DFT results

At the r2SCAN level, the (11-21) surface plane of hexagonal URhIn in P-62m, no. 189 (a half-occupied layer of RhIn termination above U) shows a work function of 3.71 eV. According to r2SCAN, the (110) surface plane of monoclinic Pd2PbBi in Cm, no. 8 (Pd termination above Pb) has a work function of 4.12 eV. According to r2SCAN, the (100) surface plane of cubic Co21Ge2B6 in Fm-3m, no. 225 (B termination above 4 Co) has a work function of 4.52 eV. At the r2SCAN level, the (110) surface plane of A15 Nb3Bi (Bi termination above Nb) shows a work function of 4.25 eV. At the r2SCAN level, the (101) surface plane of tetragonal CaNiSiN in P4/nmm, no. 129 (Ca termination above Ni) shows a work function of 2.69 eV. At the r2SCAN level, the (0001) surface plane of hexagonal NbP in P-6m2, no. 187 (a half-occupied layer of P termination above Nb) shows a work function of 5.45 eV. At the r2SCAN level, the (001) surface plane of tetragonal Sr2CaMg in P4mm, no. 99 (Sr termination above Mg) shows a work function of 2.78 eV. At the r²SCAN+rVV10 level, the (132) surface plane of triclinic Sb2F13 in P-1, no. 2 (a half-occupied layer of F termination above F (out of Sb2F9), 2 F, a half-occupied layer of F, Sb2F8 (out of Sb2F9) and 2 F) (remark: The work function lies outside the usual range, so it may be wrong) shows a work function of 10.35 eV.